PBEsol (partly with r²SCAN force constants) + T-matrix and Boltzmann transport gives an Er dopant on a Hf site (Er_Hf) in monoclinic HfO2 [P2_1/c, #14] (charge state -1, free-carrier scattering neglected, defect concentration 1 × 10²⁰ cm⁻³, directionally averaged) (remark: the same calculation in r2SCAN missed its lab check on dopants that give free carriers; the defect's scattering is probably a little low; the host's anharmonic force constants fit less well than usual) a reduction of the lattice thermal conductivity at 300 K of 3.1 % and an added thermal resistivity at 300 K of 2.4 m K/kW.
DD-r²SCAN + one-dimensional multiphonon theory with HSE06 coupling gives a Co dopant on a Zn site (Co_Zn) in sphalerite (ZnS) (total magnetization (μB): 3 for q = 0, 2 for q = -1) (remark: such values missed their lab check badly, and real capture can be far faster) a direct multiphonon capture cross-section at 300 K (electron capture at charge 0) of 5.6e-17 cm².
RPBE on rescaled rev-vdW-DF2 geometries gives Pd in place of one Si atom 4.2 Å below the Si-terminated TaSi2(10-12) surface (remark: the same calculation in rev-vdW-DF2 missed its lab check on pure metals) a substitution energy (Pd taken from solid Pd, Si returned to solid Si) of 1.19 eV.
r²SCAN+rVV10 gives a single copper adatom at a close-packed step of Au(100) a distance to the nearest Au atom (at the step's foot) of 2.52 Å, a Bader charge (at the step's foot) of 0.35 e and a magnitude of its Hirshfeld spin moment (at the step's foot) of 0.00 μB.
PBEsol ΔSCF on r²SCAN+rVV10 geometries predicts that a surface Al atom (bonded to 3 O, and to Cl of the adsorbate; 0.4 Å above the adsorbate-free surface's top heavy atom; Al-O 1.71 to 1.81 Å, Al-adsorbate Cl 2.23 Å) beside intact adsorbed SnCl4 on bare α-Al2O3(0001) (coverage 0.73 per nm²) (remark: its lab check passed, but had no case like this; partly dissociated, with a bond stretched by over 18%; at best metastable, as a reacted form is lower) has a core-level Al 2p3/2 binding-energy shift (relative to the substrate's own line) of 0.22 eV.
CCSD(T)//ωB97X-D3(BJ) gives the gas-phase dissociative ionization e⁻ + AlMe2(acac) → AlMe2 + acac⁺ (rearranged) + 2 e⁻ (acac: acetylacetonato) (remark: not checked against measurements) a thermochemical threshold energy at 0 K of 14.32 eV.
r2SCAN gives Mn substituting for Ni at the coincidence interface of NiAl(110) with Si-terminated 3C-SiC(111) (most stable site, one solute atom per 1.16 nm², matched at 10:14 surface cells, rotated by 10.9°, SiC strained by 1.4% and -0.6%) (remark: an idealized interface, with no sites tried inside the SiC) a Voronoi volume of the Mn solute of 13.5 Å³.
G0W0@ωB97X-D3(BJ)//ωB97X-D3(BJ) predicts that gaseous CoCp(CO)(py) (name: carbonyl(cyclopentadienyl)(pyridine)cobalt) (remark: not checked against measurements; a ground state's spin is unsure) has a binding energy of occupied level 19 (counted from the highest, with levels of like energy grouped) of 12.9 eV, a binding energy of occupied level 20 (counted from the highest, with levels of like energy grouped) of 13.0 eV, a binding energy of occupied level 21 (counted from the highest, with levels of like energy grouped) of 13.6 eV, a binding energy of occupied level 22 (counted from the highest, with levels of like energy grouped) of 14.3 eV, a binding energy of occupied level 23 (counted from the highest, with levels of like energy grouped) of 14.4 eV and a binding energy of occupied level 24 (counted from the highest, with levels of like energy grouped) of 14.5 eV.
BEEF-vdW on rescaled rev-vdW-DF2 geometries gives sulfur replacing one tantalum atom 0.6 Å below the nitrogen-terminated (10-11) face of ε-phase TaN (S displaced from the lattice site after relaxation) (remark: the same calculation in rev-vdW-DF2 missed its lab check on pure metals; metastable, as the impurity lies over 1 eV lower away from the site; reference state: metastable, as a structure with a displaced host atom lies over 1 eV lower) a segregation energy (from the like site 3.7 Å deep, negative if this site is favored) of -6.27 eV.
r2SCAN predicts that an O atom (bonded to 2 In and 2 Zn; 3.67 Å from the defect) at an O vacancy with one H 3.6 Å away (charge -1; as H on metal; the missing O was bonded to 2 In and 2 Zn; the metals nearest to the vacant site are In at 1.8 Å, In at 2.1 Å, Zn at 2.3 Å, Zn at 2.4 Å and In at 3.5 Å) in amorphous multicomponent oxide with In, Ga and Zn cations in a mole ratio of 1:1:4 (remark: not checked against measurements; a learned potential made the glass; it may ionize in a larger cell; metals trap two of the electrons, and in HSE06 such forms are almost never as stable as charge +1; without the cell's charged background, about 0.2 eV higher per unit of positive charge; with the core hole its sign may differ) has an initial-state O 1s binding-energy shift (relative to its element's mean in the defect-free film) of -0.37 eV and an initial-state O 1s binding-energy shift (relative to the same atom without the defect) of -0.48 eV.
r²SCAN ΔSCF gives a Ti atom (bonded to 5 N at 2.00 to 2.17 Å; 2.2 Å from the defect's centre; 4.5 Å into the electrode from the electrode's outer plane) at an N vacancy (4.4 Å into the electrode from the electrode's outer plane) in a stack of monoclinic HfO2(010) slab contacted on both sides by TiN(001), with a surplus of 7.5 O atoms nm⁻² (remark: atoms' shifts narrowly missed their lab check; one small model of the interface) a core-level Ti 2p3/2 binding energy (from the Fermi level, calibrated to one measured line) of 455.07 eV and a core-level Ti 2p binding-energy shift (relative to the mean line inside the electrode without the defect) of -0.08 eV.
r²SCAN+rVV10 predicts that a bilayer of WSiGeN4 (N-Ge-N-W-N-Si-N from the bottom) on WSiGeN4 (N-Si-N-W-N-Ge-N from the bottom) with its upper layer shifted 1/6 of the cell's long diagonal from AbBcBbA AcCbCcA stacking (sites lettered from the bottom, anions in capitals, AbBcBbA BaAcAaB is at 1/3) (remark: not checked against measurements) has an energy relative to AbBcBbA BaAcAaB stacking of 58.31 meV per unit cell and an interlayer spacing between the facing atomic planes of 3.106 Å.
r2SCAN predicts that diffusion of interstitial Os in Ta4N5 [I4/m, #87] has a Bader charge of Os (in the lowest state) of 0.91 e, a magnetic moment of Os (in the lowest state) of 0 μB, a relaxation volume (in the lowest state) of 6.1 Å³ and a shortest Os-N distance (in the lowest state) of 2.18 Å.
HSE06-D3(BJ)//r²SCAN+rVV10 gives the reaction Ca* + 2 F* + 2 Zn(C2H5)2(g) → Ca vacancy + Ca(C2H5)2(g) + 2 ZnF(C2H5)(g) at a top Ca atom (originally bonded to 7 F) on CaF2(111) surface (cell area 1.52 nm²) (remark: r2SCAN+rVV10 missed its lab check on which materials etch) an overall reaction energy per atom removed of 9.65 eV.
rev-vdW-DF2 predicts that the reaction Ru(acac)2(CO)2* → Ru(CH3C(O)CC(CH3)O)(acac)(CO)2* + H* on Al-terminated RuAl(100) (acac: acetylacetonate) (remark: the barrier may be far too high, as the path may not begin at the reactant's lowest pose) has a zero-point correction to the forward barrier of -0.17 eV.
r2SCAN gives a Ga atom (bonded to 5 O; 3.99 Å from the defect) at an O vacancy holding one H (charge +1; as H on metal; the missing O was bonded to 3 In and 1 Ga; nearest metals In at 2.5 Å, In at 2.5 Å, In at 2.7 Å, Ga at 2.7 Å and In at 3.0 Å) in In-Ga-O in the amorphous phase (In:Ga at. ratio 1:1) (remark: not checked against measurements; a learned potential made the glass; includes a lasting rearrangement of the glass; without the cell's charged background, about 0.2 eV higher per unit of positive charge; with the core hole its sign may differ) an initial-state Ga 1s binding-energy shift (relative to its element's mean in the defect-free film) of -0.05 eV and an initial-state Ga 1s binding-energy shift (relative to the same atom without the defect) of -0.18 eV.
CCSD(T)//ωB97X-D3(BJ) gives gaseous Pt(MeCp)Me (name: methyl(methylcyclopentadienyl)platinum) (remark: not checked against measurements; lacks the spin-orbit correction) an anion vertical detachment energy (the anion is rearranged) of 2.38 eV.
PW6B95-D3(BJ)//ωB97X-D3(BJ) gives the reactant complex (RC) of the oxidative addition CoH(PF3)3(g) + SiH2Cl2(g) → CoH2(SiHCl2)(PF3)3(g) (S = 0) (remark: not checked against measurements) an enthalpy at 298 K relative to the separated reactants of -56.6 kJ/mol.
r²SCAN-D4/SMD//B3LYP-D4 predicts that the aqueous cleavage of the Si-Si bond of Si(OH)2-Si on an edge of a ten-atom cage cut from silicon and capped with H, as on a (100) face (a cluster model of silicon) by acid hydrolysis with H3O⁺ (3 further explicit waters, etchant at 1 mol/L, direct path with no adduct) (remark: this method missed its lab check; probably too high, as the hydronium must stay beside the bond) has a Gibbs energy of the reactant complex relative to the separated reactants (25 °C) of 27.3 kJ/mol, a Gibbs energy of the first transition state relative to the separated reactants (Si-O forms, Si-Si breaks and H transfer, 25 °C) of 115.9 kJ/mol, a Gibbs energy of the intermediate relative to the separated reactants (with the bond broken and a new group on the center, 25 °C) of 106.4 kJ/mol and a Gibbs energy of the product complex relative to the separated reactants (25 °C) of -43.3 kJ/mol.
RPBE on r²SCAN geometries predicts that vacancy-assisted Fe migration in Hf [P6_3/mmc, #194] (occupying the Hf lattice site, associated with a missing Hf atom) (remark: the same calculation in r2SCAN missed its lab check on differences between solutes) has an activation energy of diffusion with equilibrium vacancies of 2.86 eV and an activation energy of diffusion at a fixed vacancy concentration of 0.61 eV.
PBEsol with a finer k-mesh on r²SCAN+rVV10 geometries gives a shorted capacitor of wurtzite Al0.67Sc0.33N (0001) between Mo(110) electrodes (8 cation planes thick, ordered alloy with zigzag chains of the rarer cation, bcc Mo strained to fit the film, single domain, with In in place of all the outermost cations at its top interface, polarized toward the top interface) (remark: the same calculation in HSE06 missed its lab check; an interface reacted) an electron barrier (interface that the polarization points away from) of 0.66 eV, an electron barrier (interface that the polarization points toward) of 0.86 eV, a hole barrier (interface that the polarization points away from) of 2.09 eV and a hole barrier (interface that the polarization points toward) of 1.90 eV.
r²SCAN on HSE06 geometries gives a P dopant on an Al site (P_Al) in wurtzite AlN [P6_3mc, #186] (charge -1, spin 1/2, about Cs symmetry, nucleus: Al with 4 N at 1.87 to 1.90 Å, 6.63 Å from the atom with the most spin, mean of 2 alike) (remark: this charge is never the stable one) a quadrupole coupling eQVzz/h of ²⁷Al of 1.99 MHz and a net spin on the atom (in its Voronoi cell) of 0.002 electrons.
harmonic transition-state theory on rev-vdW-DF2 predicts that the formation of Al(N(CH3)2)(Cp)* and N(CH3)2* from Al(N(CH3)2)2(Cp)* on RhAl(110) terminated by both Al and Rh atoms (remark: this method missed its lab check on barriers; an adsorbate's ring lies on the surface, and has nearly left its metal) has a log10 of the forward rate constant in s⁻¹ (200 °C) of 5.9, a log10 of the forward rate constant in s⁻¹ (300 °C) of 7.5 and a log10 of the forward rate constant in s⁻¹ (400 °C) of 8.6.
TASK predicts that near-interface P_Si in the Si4O5N2/Si(001) system (at a depth of 1.0 Å in the Si from interface 1) (remark: one site in one model; the same calculation in HSE06 missed its lab check) has a transition level above valence band of Si (+1/-1) of 0.93 eV.
LAK ΔSCF on r²SCAN geometries predicts that a Ga atom (with a share of the trapped electrons; neighbours O at 1.84, 1.92 and 1.99 Å; nearest metal Ga at 2.52 Å; 3.95 Å from the defect) at interstitial H (charge -1; as a hydroxyl; nearest metals Ga at 2.4 Å, Ga at 2.5 Å, Ga at 2.6 Å, Ga at 2.8 Å and Zn at 3.0 Å) in Ga-Zn-O in the amorphous phase (Ga:Zn at. ratio 2:1) (remark: not checked against measurements; a learned potential made the glass; metals trap two of the electrons; includes a lasting rearrangement of the glass; without the cell's charged background, about 0.2 eV higher per unit of positive charge) has a core-level Ga 2p binding-energy shift (relative to its element's mean in the defect-free film) of -0.27 eV.
HSE06 on r²SCAN geometries predicts that an O atom (bonded to 2 In and 1 Ga; 3.37 Å from the defect) at an O vacancy holding one H (charge -1; as H on metal; the missing O was bonded to 2 In and 2 Ga; nearest metals In at 1.8 Å, Ga at 2.0 Å, In at 2.1 Å, Ga at 2.5 Å and Ga at 3.7 Å) in In-Ga-O in the amorphous phase (In:Ga at. ratio 1:2) (remark: such values missed their lab check; a learned potential made the glass; metals trap two of the electrons, and in HSE06 such forms are almost never as stable as charge +1) has a quadrupole coupling C_Q of ¹⁷O of 4.58 MHz.
RPBE gives CuBe [Pm-3m] (in shear on (112) along [-1-11], other stresses relaxed) (remark: not checked against measurements; the structure may change to another form before the highest stress) an engineering shear strain at the peak stress of 28 %.
rev-vdW-DF2 gives the band of the Si-O stretch of OH bonded to Si (mixed with the bend of OH bonded to Si; motion of the slab's own bonds; 6 modes per cell) at the reacting site before the step O-H* + Mo(NtBu)2(NMe2)2 → O-Mo(NtBu)2(NMe2)* + HNMe2 on (101)-oriented alpha-cristobalite SiO2 with 4.9 Q3 Si-OH surface sites per nm² (simulation cell of 1.6 nm²) (remark: such values missed their lab check in r2SCAN+rVV10) a harmonic wavenumber (intensity-weighted mean) of 894 cm-1.
RPBE//r²SCAN+rVV10 gives the ligand transfer F* + Sn(acac)2 → acac* + SnF(acac), which hands acac to a top Sc atom (originally bonded to 5 F) on ScF3(100) at its fivefold site (1.62 nm² cell) (remark: r2SCAN+rVV10 missed its lab check on barriers; a higher saddle may lie on the way; a lower path may exist; the product has a lower form; the saddle covers only a later part of the step) an overall barrier (largest rise from any state to a later one, desorption included) of 1.28 eV.
r2SCAN predicts that an O atom (neighbours Ga at 1.88 Å (which has 4 O), Ga at 1.88 Å (4 O), Ga at 1.89 Å (5 O)) in amorphous In-Ga-Zn oxide (In:Ga:Zn = 2:3:1) (defect-free, quenched sample 3) (remark: not checked against measurements; a learned potential made the glass) has an initial-state O 1s binding-energy shift (relative to its element's mean in the defect-free film) of 0.47 eV.
ωB97M-V/SMD//B3LYP-D4 predicts that Si-Si back-bond oxidation of edge Si(OH)F-Si on an H-saturated Si10 cluster mimicking a (100) silicon face, by H2O2 and HF in water (3 further explicit H2O molecules, [etchant] 1 M, preassociated, alternative path, multistep oxidation pathway) (remark: this method missed its lab check) has a Gibbs energy barrier at 25 °C (largest rise from the reactants or any minimum reached first) of 73.6 kJ/mol.
ωB97M-V/SMD//B3LYP-D4 predicts that the second transition state in the aqueous oxidation of the Si-H bond of Si(OSiH3)3-H (a cluster model of silicon's native oxide) by H2SO5 (3 further explicit waters, etchant at 1 mol/L, its parts already together, multistep oxidation; at this point: H-O forms, Si-H breaks, O-O breaks and 2 H transfers) has a Si-H Wiberg bond order (bond to the leaving group) of 0.60, an intrinsic atomic orbital charge on the central Si of 1.66 e and an intrinsic atomic orbital charge on the leaving H of -0.20 e.